crystal; symmetry; system; method; remark; result
wurtzite ZnO; P6_3mc; complex formed by a substitutional Ag impurity at the Zn site and a substitutional F impurity at the O site (Ag_Zn–F_O), in its lowest form at each charge; HSE06; not checked against measurements; "lowest eigenvalue of the elastic dipole tensor in charge state 0 (positive for lattice expansion) 9.8 eV; second-largest principal component of the elastic dipole tensor for charge state 0 (positive if the defect expands the lattice) 10.1 eV; largest principal value of the elastic dipole tensor in charge state 0 (positive for lattice expansion) 10.3 eV"
SiMe3Cl adsorbed on fluorinated α-Al2O3(1-102), with 8.2 terminal F and 8.2 bridging F per nm²; -; coverage 0.82 per nm², intact; ωB97M-V//r2SCAN+rVV10; "not checked against measurements; the surface is metastable, as it has a lower form; a bond of the surface opens"; adsorption energy, defined as E(adsorbate/surface) − E(surface) − E(free adsorbate) -1.24 eV
3R-like WSi2N4 homobilayer with the stacking sequence AbBcBbA BcCaCcB; -; under a vertical pressure of 2 GPa, sites lettered from the bottom, anions in capitals; rev-vdW-DF2; not checked against measurements; "van der Waals gap (distance between facing atomic planes) 2.832 Å; dipole potential step (upper vacuum relative to lower vacuum) 204.7 mV; interlayer shear mode of rigid layers 18.8 cm^-1; interlayer breathing mode frequency in the rigid-layer approximation 35.8 cm^-1; mean on-site electrostatic potential of the top layer with respect to that of the bottom layer 199.8 mV"
metal-ferroelectric-metal stack of (111)-oriented Pca2_1 Hf0.5Zr0.5O2 and Ir(111) electrodes at zero bias; -; 6 cation planes thick, ordered alloy, fcc Ir strained to fit the film, abrupt single-domain model, polarization counted from cubic fluorite, with 1 O removed for each outermost cation at its top interface, polarized toward the top interface; TASK on r2SCAN+rVV10 geometries; not checked against measurements; through-thickness electric field in the film (positive along P, negative against it) -5.5 MV/cm
amorphous indium gallium oxide with an atomic In:Ga ratio of 1:5; -; "O atom (neighbours Ga at 1.81 Å (which has 4 O), Ga at 1.91 Å (4 O), Ga at 2.01 Å (6 O); 3.63 Å from the defect) at an O vacancy (charge 0; the missing O was bonded to 3 Ga; nearest metals Ga at 1.4 Å, Ga at 1.8 Å, Ga at 2.2 Å, Ga at 3.4 Å and Ga at 3.4 Å)"; HSE06 ΔSCF on r2SCAN geometries; "not checked against measurements; a learned potential made the glass"; oxygen 1s core-level binding energy minus its mean value in the film without defects 0.15 eV
amorphous gallium zinc oxide with an atomic Ga:Zn ratio of 1:1; -; random atom, defect-free; r2SCAN ΔSCF; "not checked against measurements; a learned potential made the glass"; "O 1s core-level shift (CLS) averaged over 64 sites and referenced to the mean O binding energy in the defect-free film -0.07 eV; minimum ΔE_B(O 1s) over 64 sites, referenced to the mean for O in the defect-free film -1.04 eV; O 1s core-level binding energy shift relative to the O average in the defect-free film (maximum over 64 sites) 0.48 eV; O 1s XPS BE shift variability between sites (1 SD, n = 64) 0.35 eV; relative O 1s binding energy (O mean in the defect-free film set to zero), mean across the 27 sites with 2 Ga + 1 Zn coordination -0.04 eV; relative O 1s binding energy (O mean in the defect-free film set to zero), mean across the 5 sites with 2 Ga + 2 Zn coordination -0.10 eV"
perovskite BaZrO3 with 1 Ba replaced by La and 1 O by N in a supercell of 8 formula units; -; lowest arrangement found, stress-free, space group P1, pseudocubic axes a ≤ b ≤ c, single domain at 0 K and fixed strain; PBEsol; "the same calculation in r2SCAN+rVV10 missed its lab check; a very soft mode makes the permittivity uncertain along one axis; functionals disagree on whether it's polar; the cell is polar, so this may be a frozen ferroelectric's response"; "orientationally averaged static dielectric constant 56.7; total (electronic + ionic) dielectric constant along a 59.1; zero-frequency dielectric constant for E ∥ b 60.9; static ε_r along c 50.1"
ordered Mg0.125Zn0.875Se; F-43m; substitutional Rh impurity at the Zn site (Rh_Zn), an ordered alloy, on the 4b site with 4 Se neighbours at a mean 2.47 Å; HSE06; -; "highest stable charge q 1 e; q_min (lowest stable charge state) -1 e"
Si(CH3)2(NH2)-NHSiH3 + NH4⁺/F⁻ (aqueous Si–N cleavage, SiCN cluster model); -; 3 further explicit waters, etchant at 1 mol/L, its parts already together, associative path; ωB97M-V/SMD//B3LYP-D4; "this method missed its lab check; ωB97M-V's Si-N barriers are far below those from measured etch rates"; "gas-phase electronic contribution to the activation free energy at 25 °C 11.6 kJ mol⁻¹; implicit solvation contribution to the free energy barrier at 25 °C -2.7 kJ mol⁻¹; ΔZPE‡ at 25 °C 2.5 kJ mol⁻¹; ΔH_therm contribution to ΔG‡(25 °C) -1.2 kJ mol⁻¹; entropic component of the activation free energy (−TΔS, 25 °C) 56.3 kJ mol⁻¹"
amorphous indium zinc oxide with an atomic In:Zn ratio of 1:1; -; "O atom (bonded to 2 In and 1 Zn; 3.46 Å from the defect) at an O vacancy (charge +2; the missing O was bonded to 1 In and 3 Zn; nearest metals In at 1.9 Å, Zn at 2.2 Å, Zn at 2.6 Å, Zn at 3.0 Å and Zn at 3.3 Å)"; r2SCAN; "such values missed their lab check; a learned potential made the glass; includes a lasting rearrangement of the glass"; "C_Q(¹⁷O) 4.87 MHz; quadrupole asymmetry parameter η 0.01"
amorphous indium zinc oxide with an atomic In:Zn ratio of 2:1; -; "O atom (bonded to 2 In and 1 Zn; 2.77 Å from the defect) at two interstitial H from a split H2 (charge 0; as one H on metal and a hydroxyl; the metals nearest to either H are Zn at 1.6 Å, Zn at 1.7 Å, In at 2.6 Å, Zn at 2.6 Å and In at 2.6 Å)"; r2SCAN; "such values missed their lab check; a learned potential made the glass"; "C_Q(¹⁷O) 4.42 MHz; quadrupole asymmetry parameter η 0.43"
reaction HI* → H* + I* on Rh(111) precovered with 1.9 (MeCp) per nm²; -; 1.57 nm² cell; optB88-vdW//rev-vdW-DF2; "the same calculation in rev-vdW-DF2 missed its lab check on clean surfaces' barriers; a bond is so stretched that an adsorbate may be little more than its pieces; includes a transfer of charge that depends on the cell, and is probably overstated; the saddle is mainly another motion than the bond's breaking"; activation energy (E_a) relative to the adsorbed reactant state 0.18 eV
extra O atom at an interstitial site near the amorphous Al2O3/amorphous In3GaZn2O8 interface; -; 2.7 Å into the amorphous In3GaZn2O8 from interface 1, bonded to 1 In + 1 O + 1 Zn at charge +1, bonded to 2 Ga + 1 In at charge -2; r2SCAN; "one site in one model; the defect moves or rebonds away from this site; not converged with the cell's size; its depth differs with its charge; the same calculation in HSE06 missed its lab check"; effective U for charge state 0 0.54 eV
reaction Ru(EtCp)(dmpd)* → Ru(dmpd)* + (EtCp)* on Ru(10-15) precovered with 1.2 dmpd per nm²; -; 1.69 nm² cell, dmpd: 2,4-dimethylpentadienyl; harmonic transition-state theory on RPBE//rev-vdW-DF2; "the barrier may be far too high, as the path may not begin at the reactant's lowest pose; may be too fast, as any rise to the separated fragments isn't counted; the reactant is unbound in this method, so this means little"; "log₁₀ of the forward rate constant k_f (s⁻¹) at 200 °C 3.8; log₁₀ of the forward rate constant k_f (s⁻¹) at 300 °C 5.4; log₁₀ of the forward rate constant k_f (s⁻¹) at 400 °C 6.5"
(001)-oriented polar orthorhombic Hf0.5Zr0.5O2 (space group Pca2_1) between short-circuited oxygen-terminated IrO2(100) electrodes; -; 8 cation planes thick, ordered alloy, rutile IrO2 strained to fit the film, abrupt single-domain model, polarization counted from cubic fluorite, with 1/2 O removed and 1/2 F added for each outermost cation at its top interface, polarized toward the top interface; LDA on r2SCAN+rVV10 geometries; "not checked against measurements; an electrode reconstructed; the film became distorted at an interface; the reference film became distorted at an interface; includes any change in the interface's reconstruction"; energy change from the stoichiometric interface (relative to O2 and F2 at 0 K, uncorrected) -0.58 eV per O replaced
Ga2O3 in the amorphous phase; -; "O atom (bonded to 3 Ga; 3.16 Å from the defect) at interstitial H (charge +1; as a hydroxyl; nearest metals Ga at 2.3 Å, Ga at 2.4 Å, Ga at 2.7 Å, Ga at 2.7 Å and Ga at 3.0 Å)"; LAK on r2SCAN geometries; "such values missed their lab check; a learned potential made the glass"; C_Q(¹⁷O) 6.03 MHz
amorphous HfO2 with 6.7 OH/nm²; -; "band of the O-H stretch of weakly hydrogen-bonded OH bonded to two Hf (the lower in wavenumber of 2 such; one mode per cell) at the reacting site before the step O-H* + O-HfCl3* → (O)2HfCl2* + HCl (earlier: HfCl4 binds at O-H and loses Cl as HCl), 1.2 nm² cell"; rev-vdW-DF2; "not checked against measurements; one small patch, and a learned potential made the glass"; surface-normal component of the infrared intensity per cell 84 km/mol
interface model of orthorhombic Hf0.5Zr0.5O2(100) on a-SiO2; -; "Hf atom (bonded to 6 O at 1.97 to 2.40 Å; 3.1 Å from the defect's centre; 1.3 Å into the orthorhombic Hf0.5Zr0.5O2 from the interface) at an O vacancy with added N (charge +5; 1.4 Å into the amorphous SiO2 from the interface) in a stack"; PBEsol ΔSCF on HSE06 geometries; "atoms' shifts narrowly missed their lab check; one small model of the interface; the alloy is an ordered stand-in; includes a wider rearrangement of the stack; atoms move off their sites; a final state kept from drawing electrons into an empty level; the frozen core made Hf's shifts 21% too large in test molecules"; "Hf 4f core-level shift from the average line within undefected orthorhombic-phase Hf0.5Zr0.5O2 1.24 eV; initial-state (ground-state) contribution to the Hf 4f CLS vs. the mean line in pristine orthorhombic Hf0.5Zr0.5O2 1.11 eV; final-state binding-energy shift ΔE_final of Hf 4f w.r.t. the interior average of defect-free o-phase Hf0.5Zr0.5O2 0.13 eV"
Si0.5Ge0.5(100)-(2×1), with one H on each dimer atom; -; "band of the C-C stretch of CH3 bonded to C (mixed with the rock of CH3 bonded to C; the higher in wavenumber of 2 such; 3 modes per cell) at the reacting site after the step Si-H* + Hf(NEtMe)4 → Si-Hf(NEtMe)3* + HNEtMe, 1.2 nm² cell"; r2SCAN+rVV10; "one random arrangement of the alloy; the product may have lower forms"; "mean internuclear distance r of the bonds taking part in the stretch 1.524 Å; Cartesian interatomic force constant along the bond 17.5 eV/Å²; contribution of the assigned motion to the band 33 %"
O2* on Al/Ru-terminated RuAl(110); -; -; rev-vdW-DF2; "this method missed its lab check on binding energies; some starts fell apart, so it may be short-lived"; "adsorption free energy in the harmonic approximation at 200 °C and 10 Pa -1.07 eV; adsorption free energy in the harmonic approximation at 300 °C and 10 Pa -0.82 eV; adsorption free energy in the harmonic approximation at 400 °C and 10 Pa -0.58 eV"
acetic acid adsorbed on hydroxylated MgO(111), with 13.1 bridging OH per nm²; -; coverage 1.09 per nm², intact; r2SCAN+rVV10; -; "E_def,surf 0.37 eV; deformation energy of the adsorbate 0.36 eV; interaction energy of adsorbate and substrate frozen in their adsorbed geometries -1.62 eV; nonlocal dispersion component of E_ads -0.19 eV"
titanium-doped 4H-SiC (P6_3mc) with [Ti_C] = 7.6×10²⁰ cm⁻³ (1.56% of that sublattice); -; periodic array of neutral dopants, site beside 4 Si (quasi-cubic), at the undoped r2SCAN lattice, site symmetry m, no spin-orbit coupling; LAK on r2SCAN geometries; "the same calculation in HSE06 missed its lab check; other states lie between the host-like edges"; calculated change in the gap between the host-like VBM and CBM on doping 0.129 eV
proton dissociation step [Au(C3H3O4)(H2O)3]^2+ <=> [Au(C3H3O4)(OH)(H2O)2]^+ + H^+ in water; -; ligand, in any protonation state: malonate; ωB97M-V/SMD//B3LYP-D4 with 12 explicit outer waters; "this method missed its lab check; the method's mean absolute error on like measurements is 1.6 log units; a species may have a lower form"; "acid ionization constant (pK_a) at 25 °C -3.7; ΔG°_rxn(25 °C) -21.3 kJ mol⁻¹"
the aqueous oxidation of the Si-Si bond of SiH2F-SiH3 (a cluster model of silicon) by H2O2 with HCl; -; 3 further explicit waters, etchant at 1 mol/L, its parts already together, one-step oxidation; LC-ωPBE-D3(BJ)/SMD//B3LYP-D4; this method missed its lab check; "relative Gibbs energy of the pre-reactive complex (25 °C, separated reactants as zero) 17.2 kJ mol⁻¹; TS free energy vs. isolated reactants (3 new Si-O bonds, Si-Si and O-O cleaved, 2 H transfers) at 25 °C 110.7 kJ mol⁻¹; relative free energy of the product complex (PC) at 25 °C, with the sum of the isolated reactants set to zero -510.9 kJ mol⁻¹"